First-principles data

Task: estimate the PBEsol ΔSCF on r2SCAN+rVV10 geometries result for a Cl atom (in Cl2Hf; bonded to Hf; one of 2 alike) of the adsorbed product of the step O-H* + O-HfCl3* → (O)2HfCl2* + HCl (earlier: HfCl4 binds at O-H and loses Cl as HCl) on hydroxylated (0001) surface of α-Al2O3 with a bridging OH density of 15.3 nm⁻² (adsorbate coverage of 0.73 per nm²) (remark: its lab check passed, but had no case like this; the product may have lower forms).
Answer: BE(Cl 2p3/2) relative to E_vac of the surface prior to adsorption (single-line experimental calibration) 202.70 eV

Q: What does PBEsol ΔSCF on r2SCAN+rVV10 geometries give for a Cl atom (in ClSi; bonded to Si, and to Ta of the surface) of reacted SiCl2 (split into ClSi (on N and Ta) and Cl (on Ta)) on TaN(100) (cubic, clean, distorted) (adsorbate coverage of 0.65 per nm²) (remark: its lab check passed, but had no case like this; the thin slab distorts; the surface is metastable, as it has a lower form; includes a rearrangement of the slab; the slab is probably too thin, so it may be 0.4 eV off; other products may be lower)?
A: The EB(Cl 2p3/2) (EF = 0, calibrated to one experimental line) is 199.44 eV.

Q: What does PBEsol ΔSCF on r2SCAN+rVV10 geometries give for a Cl atom (bonded to Cu of the surface) of reacted SiH2Cl2 (split into ClH2Si (on Cu and O) and Cl (on Cu)) on bare Cu2O(111) (coverage 0.81 per nm²) (remark: its lab check passed, but had no case like this; another termination may be more stable; the surface is metastable, as it has a lower form; includes a rearrangement of the slab; other products may be lower)?
A: The BE(Cl 2p3/2) relative to E_vac of the surface prior to adsorption (single-line experimental calibration) is 203.44 eV.

Q: What does r2SCAN ΔSCF on r2SCAN+rVV10 geometries give for a Cl atom (in Cl3Hf; bonded to Hf; Cl-Hf 2.33 Å; one of 2 alike) of the adsorbed product of the step HfCl4 → HfCl3* + Cl* on bare, unpassivated (110) InAs (adsorbate coverage of 0.64 per nm²) (remark: its lab check passed, but had no case like this; the product may have lower forms)?
A: The BE(Cl 2p3/2) relative to E_vac of the surface prior to adsorption (single-line experimental calibration) is 204.66 eV.

Task: estimate the PBEsol ΔSCF on r2SCAN+rVV10 geometries result for a Cl atom (bonded to Ge of the surface) of the adsorbed product of the step AlCl3 → AlCl2* + Cl* on clean Ge(100)-p(2×2) with buckled dimers (adsorbate coverage of 0.78 per nm²) (remark: its lab check passed, but had no case like this; the product may have lower forms).
Answer: BE(Cl 2p3/2) relative to E_vac of the surface prior to adsorption (single-line experimental calibration) 203.01 eV

Q: What does HSE06 ΔSCF on r2SCAN+rVV10 geometries give for a Cl atom (bonded to Si of the surface) of reacted HCl (split into Cl (on Si) and H (on Si)) on adsorbate-free Si(111) (2×2) surface with adatoms and rest atoms (adsorbate coverage of 0.65 per nm²) (remark: the real surface's full reconstruction is left out; other products may be lower)?
A: The BE(Cl 2p3/2) relative to E_vac of the surface prior to adsorption (single-line experimental calibration) is 203.71 eV.

Q: What does r2SCAN ΔSCF on r2SCAN+rVV10 geometries give for a Cl atom (in AlCl2; bonded to Al; one of 2 alike) of the adsorbed product of the step O-H* + AlCl3 → O-AlCl2* + HCl on hydroxylated wurtzite ZnO(10-10), with 3.0 terminal OH, 3.0 bridging OH and 3.0 H2O per nm² (coverage 0.75 per nm²) (remark: its lab check passed, but had no case like this; the product may have lower forms)?
A: The BE(Cl 2p3/2) relative to E_vac of the surface prior to adsorption (single-line experimental calibration) is 203.63 eV.

Q: What does PBEsol ΔSCF on r2SCAN+rVV10 geometries give for a Cl atom (in Cl3Si; bonded to Si, and to Si of the surface) of reacted SiCl4 (split into Cl3Si (on C and Si) and Cl (on Si)) on bare 4H-SiC(11-20) (coverage 0.93 per nm²) (remark: its lab check passed, but had no case like this; other products may be lower)?
A: The BE(Cl 2p3/2) relative to E_vac of the surface prior to adsorption (single-line experimental calibration) is 206.02 eV.

Q: What does RPBE ΔSCF on r2SCAN+rVV10 geometries give for a Cl atom (bonded to 3 Pt of the surface; one of 2 alike) of the adsorbed product of the step TiCl3* → TiCl2* + Cl* (earlier: TiCl4 dissociates at its bond to Cl) on bare Pt(111) (coverage 0.94 per nm²) (remark: its lab check passed, but had no case like this; the program warned about the relaxation's electronic state; the product may have lower forms)?
A: The EB(Cl 2p3/2) (EF = 0, calibrated to one experimental line) is 198.40 eV.

Q: What does HSE06 ΔSCF give for an added Cl atom (bonded to 1 Si at 2.04 Å; 2.9 Å into the amorphous Si4O5N2 from the interface) at a Si dangling bond (backed by two N and one O) with added Cl (charge 0; 2.3 Å into the amorphous Si4O5N2 from the interface) in a stack of Si4O5N2 film on the Si(001) substrate (remark: atoms' shifts narrowly missed their lab check; one small model of the interface)?
A: The Si-VBM-referenced Cl 2p3/2 binding energy Eb with single-line calibration to experiment is 199.06 eV.

Task: estimate the PBEsol ΔSCF on r2SCAN+rVV10 geometries result for a Cl atom (bonded to Zr; one of 2 alike) of intact adsorbed ZrCl4 on bare Si0.5Ge0.5(100), with buckled dimers (p(2×2)) (coverage 0.82 per nm²) (remark: its lab check passed, but had no case like this; one random arrangement of the alloy).
Answer: BE(Cl 2p3/2) relative to E_vac of the surface prior to adsorption (single-line experimental calibration) 203.41 eV

Task: estimate the r2SCAN ΔSCF on r2SCAN+rVV10 geometries result for a Cl atom (bonded to P; one of 3 alike) of intact adsorbed PCl3 on Ir(111)-(2×2) with 0.25 ML of O in fcc sites (adsorbate coverage of 0.98 per nm²) (remark: its lab check passed, but had no case like this; at best metastable, as a reacted form is lower).
Answer: EB(Cl 2p3/2) (EF = 0, calibrated to one experimental line) 199.13 eV

Q: What does RPBE ΔSCF on r2SCAN+rVV10 geometries give for a Cl atom (bonded to 3 Pd of the surface; one of 2 alike) of reacted Cl2 (split into 2 × Cl (on Pd)) on pristine palladium (111) substrate (adsorbate coverage of 0.95 per nm²) (remark: other products may be lower)?
A: The EB(Cl 2p3/2) (EF = 0, calibrated to one experimental line) is 198.12 eV.

Task: estimate the r2SCAN ΔSCF on r2SCAN+rVV10 geometries result for a Cl atom (bonded to Hf; one of 2 alike) of intact adsorbed HfCl4 on amine-functionalized monoclinic HfO2(001) bearing 3.8 bridging NH2 and 3.8 bridging OH groups per square nanometer (adsorbate coverage of 0.95 per nm²) (remark: its lab check passed, but had no case like this; the surface is metastable, as it has a lower form).
Answer: BE(Cl 2p3/2) relative to E_vac of the surface prior to adsorption (single-line experimental calibration) 203.13 eV

Q: What does r2SCAN ΔSCF on HSE06 geometries give for an added Cl atom (bonded to 1 Zn at 2.36 Å and 1 Al at 2.49 Å with an angle of 141°; 0.5 Å into the amorphous InGaZnO4 from the interface) at an O vacancy with added 2 Cl (charge +2; 1.2 Å into the amorphous InGaZnO4 from the interface) in a stack of a-Al2O3-coated a-InGaZnO4 (remark: atoms' shifts narrowly missed their lab check; one small model of the interface; includes a wider rearrangement of the stack)?
A: The Cl 2p3/2 peak position (binding energy, amorphous InGaZnO4 VBM at zero, calibrated to one experimental peak) is 197.27 eV.

Task: estimate the PBEsol ΔSCF on r2SCAN+rVV10 geometries result for a Cl atom (in Cl5Si2; bonded to Si; one of 4 alike) of the adsorbed product of the step O-H* + Si2Cl6 → O-Si(SiCl3)Cl2* + HCl (SiCl3 = trichlorosilyl) on β-phase Ga2O3 (010) facet with a hydroxyl layer of 5.8 terminally bound and 5.8 bridge-bonded OH per nm² (adsorbate coverage of 0.73 per nm²) (remark: its lab check passed, but had no case like this; the product may have lower forms).
Answer: BE(Cl 2p3/2) relative to E_vac of the surface prior to adsorption (single-line experimental calibration) 204.92 eV

Task: estimate the RPBE ΔSCF on r2SCAN+rVV10 geometries result for a Cl atom (bonded to Mo) of intact adsorbed MoCl5 on pristine rhodium (111) substrate (adsorbate coverage of 1.01 per nm²) (remark: its lab check passed, but had no case like this; includes a rearrangement of the slab; a charge-transfer final state, so the main line may lie higher).
Answer: EB(Cl 2p3/2) (EF = 0, calibrated to one experimental line) 197.41 eV

Task: estimate the PBEsol ΔSCF on r2SCAN+rVV10 geometries result for a Cl atom (in CH3AlCl; bonded to Al, and to Ga of the surface) of reacted AlMe2Cl (split into CH3AlCl (on Ga and N) and CH3 (on Ga)) on bare, unpassivated (10-10) GaN (adsorbate coverage of 1.01 per nm²) (remark: its lab check passed, but had no case like this; other products may be lower).
Answer: BE(Cl 2p3/2) relative to E_vac of the surface prior to adsorption (single-line experimental calibration) 204.47 eV

Q: What does r2SCAN ΔSCF on r2SCAN+rVV10 geometries give for a Cl atom (bonded to W) of intact adsorbed WOCl4 on pristine molybdenum (110) substrate (adsorbate coverage of 0.89 per nm²) (remark: its lab check passed, but had no case like this; partly dissociated, with a bond stretched by over 18%; at best metastable, as a reacted form is lower; a charge-transfer final state, so the main line may lie higher)?
A: The EB(Cl 2p3/2) (EF = 0, calibrated to one experimental line) is 197.73 eV.

Task: estimate the r2SCAN ΔSCF on r2SCAN+rVV10 geometries result for a Cl atom (bonded to Si; Cl-Si 2.04 Å; one of 2 alike) of intact adsorbed Si2Cl6 on bare monoclinic ZrO2(-111) (coverage 0.75 per nm²) (remark: its lab check passed, but had no case like this; at best metastable, as a reacted form is lower).
Answer: BE(Cl 2p3/2) relative to E_vac of the surface prior to adsorption (single-line experimental calibration) 204.80 eV

Task: estimate the HSE06 ΔSCF on r2SCAN+rVV10 geometries result for a Cl atom (bonded to Nb; Cl-Nb 2.32 Å; one of 4 alike) of intact adsorbed NbCl5 on α-cristobalite SiO2(101) with 2.4 OSiMe3 and 2.4 OH per nm² (coverage 0.61 per nm²) (remark: its lab check passed, but had no case like this; one of several forms of this termination).
Answer: BE(Cl 2p3/2) relative to E_vac of the surface prior to adsorption (single-line experimental calibration) 203.88 eV

Q: What does r2SCAN ΔSCF on r2SCAN+rVV10 geometries give for a Cl atom (bonded to 3 W of the surface) of the adsorbed product of the step TiCl4 → TiCl3* + Cl* on pristine tungsten (110) substrate (adsorbate coverage of 0.88 per nm²) (remark: its lab check passed, but had no case like this; the product may have lower forms)?
A: The EB(Cl 2p3/2) (EF = 0, calibrated to one experimental line) is 199.57 eV.

Q: What does HSE06 ΔSCF give for an added Cl atom (bonded to 1 Si at 2.03 Å; 2.4 Å into the amorphous SiO2 from the interface) at a Si dangling bond (backed by two O and one Si) with added Cl (charge 0; 1.8 Å into the amorphous SiO2 from the interface) in a stack of SiO2 on Si0.75Ge0.25(110) strained to Si (remark: atoms' shifts narrowly missed their lab check; one small model of the interface)?
A: The Cl 2p3/2 line position on the binding-energy scale (Si0.75Ge0.25 VBM at zero, calibrated to one measured line) is 199.00 eV.

Task: estimate the r2SCAN ΔSCF on r2SCAN+rVV10 geometries result for a Cl atom (bonded to P; one of 3 alike) of intact adsorbed PCl3 on pristine CoSi2(111) terminated by a complete Si–Co–Si triple layer (adsorbate coverage of 0.91 per nm²) (remark: its lab check passed, but had no case like this; at best metastable, as a reacted form is lower).
Answer: EB(Cl 2p3/2) (EF = 0, calibrated to one experimental line) 199.01 eV